First-principles data

PbInPtNa [F$\bar{4}$3m], (110) slab, 9.7 Å thin film; PBE (remark: doubtful: it includes the strain energy of another functional's geometry); surface energy σ: 0.14 J/m^2
Al$_2$AgTi [P4/mmm]; EAM (force field) (remark: doubtful: it relaxed to a cell whose proportions differ from the given one's by over 8%); bulk modulus B: 74 GPa
Re$_2$VAl [F$\bar{4}$3m]; PET-OMAD-S (machine-learned potential); enthalpy of formation: -0.11 eV/atom
Cu2TlSe2 [I4/mmm], (100) surface, 7.6 Å film; PBEsol; ⟨d$_{NN}$⟩: 2.519 Å; extent of the slab's atomic coordinates along the surface normal: 6.154 Å; closest atom–atom distance: 2.296 Å
Al$_2$Zn [P$\bar{3}$m1], (10$\bar{1}$0) slab, 9.7 Å thin film; PBE+D3 (remark: doubtful: it includes the strain energy of another functional's geometry); surface energy σ: 1.21 J/m^2
GeBiSbTe4, Ga-on-Ge substitution in a sheet, 1 out of 4; PBEsol (remark: doubtful); WF: 4.86 eV
wurtzite CuCl [P6$_3$mc], (10$\bar{1}$0) slab, 9.7 Å thin film; PBE; electron affinity (EA): 4.12 eV
ordered NaTa$_{0.5}$Nb$_{0.5}$O$_3$ [C2], Hg$_\text{Na}$ (site 2 of 2), 25% Hg doping; HSE06 (remark: doubtful); computed widest DOS gap near the Fermi level E$_F$: 1.871 eV
ordered Ga$_{0.75}$Al$_{0.25}$N [Cm]; r²SCAN; harmonic mean of the directional hole effective masses: 0.605 mₑ
WHfO$_4$ [P2$_1$], (001) slab, 10.3 Å thin film; PET-OMAD-S (machine-learned potential); surface energy σ: 2.11 J/m^2
NbTa$_5$N$_6$ [Pm], Nb$_\text{Ta}^{×}$ (site 4 of 5), 24-site supercell, all Δμ = 0 relative to the elemental phases; PBEsol; defect formation energy: 0.04 eV
VO$_2$(R), (001) slab, 7.0 Å thin film; PBEsol; density of states within about 0.2 eV of the Fermi energy: 0.472 states/eV per atom; degree of spin polarisation around E$_F$: 81.01 %; largest single-site spin moment (m$_{max}$): 0.679 μ_B
Ga$_2$Rh$_5$As [Pbam], V$_\text{Rh}^{×}$ (next to 2 As, 4 Ga and 8 Rh), 32-atom supercell; PBEsol; mean outward displacement of first-shell atoms from the defect site: -0.030 Å; maximum host-atom displacement: 0.105 Å
CaAl2Si2, (11-20) film, about 8 Å thick, with Sr for the outermost Ca; HSE06; computed energy gap: 0.70 eV
ordered Hf$_{0.5}$Zr$_{0.5}$Si [P2$_1$/m], (010) slab, 7.6 Å thin film; PW91 (remark: doubtful: it includes the strain energy of another functional's geometry); surface energy σ: 1.85 J/m^2
ordered In$_{0.5}$AlGa$_{0.5}$O$_3$ [R3]; PBE; mass density: 5.556 g/cc; ⟨d$_{NN}$⟩: 1.926 Å; cell parameter a: 5.066 Å; c: 13.49 Å; Al–neighbour distance averaged over the 6 closest atoms: 1.955 Å; Ga–neighbour distance averaged over the 6 closest atoms: 2.034 Å